an extra Ni atom in amorphous La2Hf2O7 (charge +3, Fermi level at mid-gap, mean over cells' lowest sites) was studied in HSE06 on r2SCAN geometries (remark: not checked against measurements; a learned potential made the glass), where its solution energy relative to a free nickel atom equals -1.54 eV. Within rev-vdW-DF2, the band of the bend of CH bonded to two C and Ir (the 6th highest in wavenumber of 8 such; one mode per cell) at the reacting site after the step O-H* + Ir(EtCp)(cod) → O-Ir(cod)* + EtCpH (cod = 1,5-cyclooctadiene) on α-cristobalite SiO2(101) with 4.9 single silanols per nm² (1.6 nm² cell) (remark: such values missed their lab check in r2SCAN+rVV10; the product may have lower forms) is found to have an ω_harm of 918 cm^-1. Within r2SCAN, V (space group Im-3m) (in tension along [111], other stresses relaxed) is found to have a lateral strain ε_lat parallel to [1-10] at 1% axial extension of -0.5 %, a lateral strain ε_lat parallel to [1-10] at 2.5% axial extension of -1.1 %, a lateral strain ε_lat parallel to [1-10] at 5% axial extension of -2.1 %, a lateral strain ε_lat parallel to [1-10] at 5.6% axial extension of -2.4 %, a lateral strain ε_lat parallel to [1-10] at 6.2% axial extension of -2.7 % and a lateral strain ε_lat parallel to [1-10] at 6.9% axial extension of -3.0 %. a single Cr adatom on Al(111) was studied in transition-state theory on RPBE with r2SCAN+rVV10's prefactor (remark: the same calculation in r2SCAN+rVV10 missed its lab check on barriers; only a scale, as the barrier is under 3 kT), where its hop frequency per pathway in the easiest direction at 25 °C equals 1.2e+12 s⁻¹, its hop frequency per pathway in the easiest direction at 100 °C equals 1.3e+12 s⁻¹, its hop frequency per pathway in the easiest direction at 250 °C equals 1.5e+12 s⁻¹ and its hop frequency per pathway in the easiest direction at 400 °C equals 1.7e+12 s⁻¹.